Calculated properties

Compound	Case	Method	Remark	Adsorption energy E<sub>ads</sub> of the reactant (negative = exothermic) [eV]
amorphous SiO2 with 4.1 OH per nm²	reaction (O)2AlCl* + H2O → (O)2Al(OH)* + HCl (co-reactant's ligand exchange; following O-H* + AlCl3 → O-AlCl2* + HCl and then O-H* + O-AlCl2* → (O)2AlCl* + HCl; the grafted Al is bonded to two O and one OH of the surface), 1.45 nm² cell	HSE06-D3(BJ)//r²SCAN+rVV10 with a CCSD(T) cluster correction	not checked against measurements; includes a rearrangement of the surface; one patch of a glass that a learned potential made	-1.28